Q: What does r2SCAN give for Mg on Zn's site next to interstitial O in InGaZnO4 (space group P2/m) (Ga and Zn ordered in rows, charge +2, atom: Mg with 6 O at 1.92 to 2.39 Å, part of the defect)?
A: The ground-state Bader charge of Mg is 1.67 e.

Task: estimate the optB88-vdW//rev-vdW-DF2 result for CCHC(C)CHCHCC adsorbed on Ru(0001) precovered with 2.0 CN per nm² (1.02 nm² cell) (remark: the same calculation in rev-vdW-DF2 missed its lab check on clean surfaces).
Answer: ΔE_form (ref. CH₄(g) and H₂(g)) 8.72 eV and change in adsorbate binding energy from the clean surface (positive = weakened, negative = strengthened) 0.19 eV

Task: estimate the PBEsol on HSE06 geometries result for a ruthenium substitutional on hafnium in baddeleyite-type hafnium dioxide (charge -3, spin 1/2, about C1 symmetry, nucleus: Hf with 7 O at 2.07 to 2.33 Å and 1 Ru at 2.67 Å, 2.67 Å from the atom with the most spin) (remark: hardly checked against measurements for such a metal; this charge is never the stable one; the isotropic part lacks core polarization).
Answer: isotropic hyperfine coupling constant of ¹⁷⁷Hf -4.72 MHz and axial hyperfine constant b of hafnium-177 with A∥ = a + 2b -0.36 MHz

Q: What does HSE06-D3(BJ)//r²SCAN+rVV10 give for the reaction O-[C3H9Si]* + WF6 → O-WF5* + [C3H9Si]F at a full inhibitor layer of (dimethylamino)trimethylsilane (bound by SiMe3(NMe2) + H* → SiC3H9* + C2H7N; 2.8 per nm²) on amorphous SiO2 with 4.1 OH per nm² (1.45 nm² cell) (remark: not checked against measurements; one patch of a glass that a learned potential made; the slab has a lower form)?
A: The transition-state level, with the zero of energy at the separated reactants is 1.43 eV, the reaction barrier from the adsorbed state is 1.82 eV, the ΔE_rxn (separated reactants → adsorbed products) is -0.28 eV and the ΔE_rxn (separated reactants → separated products) is -0.35 eV.